Compound & System & Theory & Remark & Core-level Ru 3d5/2 binding energy (from the Fermi level, calibrated to one measured line) [eV] & Core-level Ru 3d5/2 binding-energy shift (relative to the substrate's own line) [eV] \\
\hline
bare Ru(0001) surface & surface Ru atom (bonded to 9 Ru, and to N of the adsorbate; 0.1 Å above the adsorbate-free surface's top heavy atom) beside intact adsorbed BuNH2, coverage 0.99 per nm² & PBEsol ΔSCF on r2SCAN+rVV10 geometries & its lab check passed, but had no case like this & 279.86 & -0.14 \\